{"compound": "ScZr3Cu4", "space_group": "P4/mmm", "system": "(110) surface, 9.1 Å film", "method": "r²SCAN", "work function [eV]": 3.64}
{"compound": "(001)-oriented CaRhP surface", "space_group": "P2₁3", "system": "t_film = 12.3 Å", "method": "r²SCAN", "work function [eV]": 3.81}
{"compound": "(100)-oriented SrSiAs₂O₈ surface", "space_group": "C2/m", "system": "t_film = 7.9 Å", "method": "GGA-PBEsol", "work function [eV]": 7.33}
{"compound": "(010)-oriented Au₃In₂Sb surface", "space_group": "Cmcm", "system": "t_film = 3.7 Å", "method": "HSEsol", "remark": "doubtful", "work function [eV]": 4.19}
{"compound": "(100)-oriented Ca₃Cu₄Ga₄ surface", "space_group": "I4̄3m", "system": "t_film = 11.2 Å", "method": "GGA-PBEsol", "work function [eV]": 4.25}
{"compound": "(112̄0)-oriented CaIrGaAl surface", "space_group": "R3m", "system": "t_film = 12.8 Å", "method": "LDA", "work function [eV]": 4.26}
{"compound": "(001)-oriented IrCu surface", "space_group": "P4/nmm", "system": "t_film = 14.0 Å", "method": "HSE", "work function [eV]": 5.80}
{"compound": "(110)-oriented In₂GeSTe₂ surface", "space_group": "I4mm", "system": "t_film = 11.8 Å", "method": "HSE", "remark": "doubtful: this k-mesh is coarse for a metal", "work function [eV]": 4.26}
{"compound": "(010)-oriented Pd₆ZnIn₅ surface", "space_group": "C2/m", "system": "t_film = 6.8 Å", "method": "GGA-PBEsol", "remark": "doubtful: the k-mesh, or the interpolation on it, may be too coarse", "work function [eV]": 4.47}
{"compound": "(112̄0)-oriented CaPdZnGa surface", "space_group": "R3m", "system": "t_film = 4.3 Å", "method": "mBEEF", "work function [eV]": 3.93}
{"compound": "VMnAl₂", "system": "(110)-oriented slab, ≈12 Å thick, Al → Si substitution at the outermost Al sites", "method": "GGA-PBEsol", "remark": "doubtful", "work function [eV]": 4.48}
{"compound": "(110)-oriented Ru₅Pt₄ surface", "space_group": "I4/mmm", "system": "t_film = 11.5 Å", "method": "HSE", "work function [eV]": 5.16}
{"compound": "SnMoSe₄", "system": "point defect Br_Se (next to 2 Mo and 1 Sn) in a sheet, 1 out of 24", "method": "SCAN+rVV10", "remark": "doubtful", "work function [eV]": 5.55}
{"compound": "LaPt", "system": "(110)-oriented slab, ≈13 Å thick, La → Sc substitution at the outermost La sites", "method": "HSE", "work function [eV]": 3.92}
{"compound": "PtSn₂V₂Se₁₀", "space_group": "Cm", "system": "2D sheet, N = 2 layers", "method": "rVV10", "remark": "not the ground state; doubtful", "work function [eV]": 5.62}
{"compound": "Fe₆Co₅Ni", "system": "(101̄0)-oriented slab, ~10 Å thick ({211} of the parent cubic lattice)", "method": "GGA-PBEsol", "work function [eV]": 4.40}